{"compound": "HfO2", "space_group": "No. 29", "system": "defect pair of Si on the Hf site and Ti on the Hf site, most stable geometry for each charge state", "method": "DFT-HSE06", "remark": "not checked against measurements", "P_min (q = 0), lowest principal value of the elastic dipole tensor P_ij (P > 0 for expansion) [eV]": -18.9, "median of the three elastic dipole tensor eigenvalues for the defect with charge 0 (positive when the crystal tends to expand) [eV]": -12.7, "maximum eigenvalue of the elastic dipole tensor P_ij for q = 0 (positive = expansive) [eV]": 8.6}
{"compound": "hexagonal GaN", "system": "defect pair of Mn on the Ga site and a Be interstitial defect, most stable geometry for each charge state", "method": "DFT-HSE06", "remark": "not checked against measurements", "lowest principal value of the force dipole tensor at defect charge q = +1, Fermi level at the top of the valence band (positive when it dilates the crystal) [eV]": 8.1, "middle eigenvalue of the elastic dipole tensor, charge state +1, E_F at the valence band maximum (positive for lattice expansion) [eV]": 10.6, "P_1 in the +1 charge state for E_F = E_v (elastic dipole principal values ordered P_1 ≥ P_2 ≥ P_3, positive for dilatation of the crystal) [eV]": 14.2}
{"compound": "4H-SiC", "system": "defect pair of N on the C site and Sc on the Si site, most stable geometry for each charge state", "method": "DFT-r2SCAN", "remark": "not checked against measurements", "P_min (q = 0), lowest principal value of the elastic dipole tensor P_ij (P > 0 for expansion) [eV]": 3.4, "median of the three elastic dipole tensor eigenvalues for the defect with charge 0 (positive when the crystal tends to expand) [eV]": 9.2, "maximum eigenvalue of the elastic dipole tensor P_ij for q = 0 (positive = expansive) [eV]": 14.8}
{"compound": "w-AlN", "system": "defect pair of Sc on the Al site and Y on the Al site, most stable geometry for each charge state", "method": "HSEsol", "remark": "not checked against measurements", "lowest principal value of the force dipole tensor at defect charge q = -1, Fermi level at the top of the valence band (positive when it dilates the crystal) [eV]": 19.6, "middle eigenvalue of the elastic dipole tensor, charge state -1, E_F at the valence band maximum (positive for lattice expansion) [eV]": 33.0, "P_1 in the -1 charge state for E_F = E_v (elastic dipole principal values ordered P_1 ≥ P_2 ≥ P_3, positive for dilatation of the crystal) [eV]": 35.9}
{"compound": "cubic Y2O3", "space_group": "Ia-3", "system": "Al on Y's site next to Hf on Y's site, in its lowest form at each charge", "method": "DFT-r2SCAN", "remark": "not checked against measurements", "lowest principal value of the force dipole tensor at defect charge q = +1, Fermi level at the top of the valence band (positive when it dilates the crystal) [eV]": -25.1, "middle eigenvalue of the elastic dipole tensor, charge state +1, E_F at the valence band maximum (positive for lattice expansion) [eV]": -12.6, "P_1 in the +1 charge state for E_F = E_v (elastic dipole principal values ordered P_1 ≥ P_2 ≥ P_3, positive for dilatation of the crystal) [eV]": -8.6}